First-principles data

Formula  Symmetry  Case  Functional  Remark  Result
FePt3Ni4  Immm, #71  (0 1 0) surface, 3.7 Å thick film  HSE06  -  magnetization M 1.1 Bohr magnetons per atom
ordered GaP0.875As0.125  P1, #1  neutral As-on-P antisite (site 4 of 7), 32-atom simulation cell, with respect to the elemental phases  LDA  doubtful: it includes the strain energy of another functional's geometry  formation energy 0.2 eV
Y2FeAl6  Fm-3m, #225  -  PBEsol+DMFT  doubtful: differences from other cells or methods may come from unequal k-meshes, smearings or other settings  quasiparticle mass enhancement 1.449
AgSbGa2S5  P3m1  sheet, 2 layers  LDA  doubtful  work function φ 4.3 eV
Cr4Cu2CN  Pmm2  -  LDA  doubtful: it includes the strain energy of another functional's geometry  E_mix (ref. Cr2CuN and Cr2CuC, both Pmmn) 6.201 meV/atom
Ti4CuZn  P4/mmm  (110) surface, 8.2 Å film  HSE06  -  work function φ 4.3 eV
ScV2  I4/mmm, #139  -  HSE06  doubtful: it includes the strain energy of another functional's geometry  ΔEf 0.1 eV atom⁻¹
Nb3Cr5N4  P4mm, #99  Fe substitutional on Cr (site 2 of 5), 1 in every 20 substituted  BEEF-vdW  doubtful  electronic density of states near the Fermi level (within about 0.4 eV) 0.437 states/eV per atom; spin polarization around the Fermi energy 2.23 %; total spin magnetic moment of the cell 7.889 μB; max. atomic spin moment ms 2.441 μB